We ran HSE on tetragonal AgCu7 (1 1 0) [P4/mmm] (7.4 Å film) (remark: doubtful: it includes the strain energy of another functional's geometry) and found that its surface energy is 1.26 J/m2.
When tetragonal IrNi4 (1 1 0) [I4/m] (11.9 Å film) is calculated with GGA-PBEsol, the surface energy is 2.71 J/m2.
When the (001) surface of bct Sn [I4/mmm] (16.9 Å film) is calculated with GGA-PBEsol, the surface energy is 0.49 J/m2. In experiments on Sn (I41/amd), the mean surface energy is 0.685 J/m² (at the melting point).
We ran rMS-RPBEl on the (10-11) surface of In2Te3 [R-3c] (6.1 Å film) (remark: doubtful: it includes the strain energy of another functional's geometry) and found that its surface energy is -0.01 J/m2.
When the (100) surface of Li2BaSiTe4 [I-42m] (15.0 Å film) is calculated with r²SCAN+SOC (remark: doubtful: it includes the strain energy of another functional's geometry), the surface energy is 0.32 J/m2.
We ran HSE on tetragonal Zr2N2O (1 0 0) [I4/mmm] (8.0 Å film) and found that its surface energy is 1.09 J/m2.
We ran DFT-LDA on hexagonal SrPtIn (10-10) [P-62m] (19.7 Å film) (remark: doubtful: it includes the strain energy of another functional's geometry) and found that its surface energy is 1.08 J/m2.
We ran GGA-PBEsol on rhombohedral Ir3Al4 (0001) [R-3m] (6.7 Å film) and found that its surface energy is 1.73 J/m2.
When tetragonal Nb8Ni (1 1 0) [I4/mmm] (13.5 Å film) is calculated with PET-OMat-S (machine-learned potential), the surface energy is 2.25 J/m2.
When the (010) surface of RhCu5Al6 [Cmmm] (18.9 Å film) is calculated with HSE (remark: doubtful: it includes the strain energy of another functional's geometry), the surface energy is 1.12 J/m2.
We ran HSE12s on the (100) surface of Zr2Ni2Au [P4/mbm] (10.4 Å film) (remark: doubtful: it includes the strain energy of another functional's geometry) and found that its surface energy is 2.04 J/m2.
We ran GGA-PBEsol on tetragonal Cu8Sn (1 1 0) [I4/mmm] (11.0 Å film) and found that its surface energy is 1.90 J/m2.